Si dangling bond with two Si and one O back bonds near the interface of Si(001) with a HfO₂/SiO₂ stack, 0.5 Å into the Si from interface 4, the lower (001) face of Si against SiO2 | DFT-HSE06 (remark: one site in one model; this method missed its lab check) | one third of the trace of the 29Si hyperfine tensor A, atom with the most spin, charge state 0: -445.8 MHz
LaSi₂ (lanthanum disilicide) (I4₁/amd, no. 141), Vac_{La} defect | DFT-PBEsol (remark: the same calculation in r2SCAN missed its lab check on diffusion in compounds) | E_f,eff (300 °C, stoichiometric composition): 0.91 eV
La- and Nb-codoped o-ZrO₂ (Pca2₁), La at 6.25% and Nb at 6.25% of the cation sublattice, (001) film at +2% biaxial strain, one quasi-random Zr28La2Nb2O64 cell, single domain, axis 1 the long one and 3 along the polarization as counted from fluorite | DFT (LDA) (remark: not checked against measurements) | elastic constant C11: 268 GPa | elastic constant C22: 352 GPa | elastic constant C33: 321 GPa | elastic constant C23: 113 GPa | elastic constant C13: 84 GPa | elastic constant C12: 92 GPa
clean W(110) vs. a-Si₃N₄ bearing 4.3 NH₂/nm² and 4.3 NH/nm², initial uptake of tetrakis(dimethylamido)hafnium after the inhibitor thiophene (100 Pa; a layer with a one-molecule gap in each cell wherever it stays), precursor at 10 Pa | transition-state theory on rev-vdW-DF2//r²SCAN+rVV10 (no better than guessing on published processes) (remark: this method missed its lab check on sticking probabilities; first steps on ideal surfaces, not a film's selectivity; one patch of a glass that a learned potential made; the slab has a lower form; this approach missed its lab check on selectivity; uptake on W(110) is rough) | orders of magnitude by which uptake on W(110) is faster than on Si₃N₄ at 150 °C: -2.6 | orders of magnitude by which uptake on W(110) is faster than on Si₃N₄ at 250 °C: -2.1 | orders of magnitude by which uptake on W(110) is faster than on Si₃N₄ at 350 °C: -1.8
bare Cu2O(111), ordered monolayer of the alcohol C8H18O (R-OH → RO* + H*, R = octyl, H* on a surface anion), 4.84 molecules per nm², 3 per cell | optB88-vdW on rev-vdW-DF2 geometries (remark: this kind of calculation missed its lab check; such changes were mostly too negative; a non-stoichiometric surface may be more stable; not every molecule is bonded to the surface; protons moved, so the layer isn't quite the equation's product; includes a rearrangement of the surface) | vacuum level shift ΔE_vac on coating, excluding band bending: -1.77 eV
initially adsorbate-free p(2×2) asymmetric-dimer Si(100) slab with Cl added at an areal density of 10.2 nm⁻², one impact of a neutral 25 eV Ar atom, incident along the normal, on a line that passes 1.55 Å from Cl 0.7 Å below the top and 1.81 Å from Cl 1.9 Å below the top, slab at 0 K, depths below the host's highest atom, negative above it | r²SCAN molecular dynamics (remark: one trajectory, not a mean) | projectile kinetic energy at 1.2 fs: 25.03 eV | projectile kinetic energy at 7.1 fs: 24.96 eV | projectile kinetic energy at 13 fs: 24.35 eV | projectile kinetic energy at 19.1 fs: 21.86 eV | projectile kinetic energy at 25.7 fs: 17.80 eV | projectile kinetic energy at 32.9 fs: 15.62 eV
Ag/1H-WS₂ monolayer with one upper-face S monovacancy (one Ag atom, no substrate), where it lands from above | r²SCAN+rVV10 | Ag Bader charge: 0.13 e | Hirshfeld spin population of Ag, N↑ − N↓: 0.08 μ_B | spin moment of the whole cell (N↑ − N↓): 1 μ_B | r_min(Ag–W): 2.78 angstrom
wurtzite aluminum nitride, Ru_{Al} defect, net spin 1 μB at charge +2 and 0 μB at charge +1 | DFT-HSE06 | total mass-weighted distortion ΔQ (+2/+1): 0.94 amu^½ Å | maximum displacement of any atom between the q = +2 and q = +1 geometries: 0.07 angstrom
wurtzite AlN co-doped with Zn (16.7% of cation sites) and Si (16.7% of cation sites), (0001) film at +3% biaxial strain, one quasi-random Al32Zn8Si8N48 cell | DFT (LDA) (remark: not checked against measurements) | a-axis lattice parameter: 3.172 angstrom | c lattice parameter: 4.875 angstrom
bare Ir(111), C atom (in C4H13NSi2; bonded to 3 H and Si; one of 4 alike) of reacted SiMe3(NHSiMe3) (split into C4H13NSi2 (on Ir) and 2 × CH3 (on Ir)), coverage 0.98 per nm² | PBEsol ΔSCF on r²SCAN+rVV10 geometries (remark: not checked against measurements; other products may be lower; a charge-transfer final state, so the main line may lie higher) | core-level C 1s binding-energy shift (relative to C bonded to 3 H and Si in gaseous SiMe3(NHSiMe3), after adding the adsorbate-free surface's work function): 0.06 eV
reaction Al(MeCp)(CH3)* → Al(MeCp)* + CH3* on Al/Sc-terminated Al3Sc(111) | optB88-vdW//rev-vdW-DF2 (remark: this method puts whole depositions too far uphill) | reaction energy E_rxn, non-interacting separate adsorbates: -0.04 eV
a-Al₂O₃ (7.2 OH/nm²), MoO2Cl2 adsorbed on a full inhibitor layer of dichlorodimethylsilane (bound by SiMe2Cl2 + H* → SiC2H6Cl* + HCl; 3.6 per nm²), 1.11 nm² cell, gas at 10 Pa | transition-state theory on HSE06-D3(BJ)//r²SCAN+rVV10 (remark: not checked against measurements; one patch of a glass that a learned potential made; the slab has a lower form; with estimated vibrations) | log10 of the equilibrium fractional coverage by the intact molecule at 400 °C, ignoring reactions: -9.3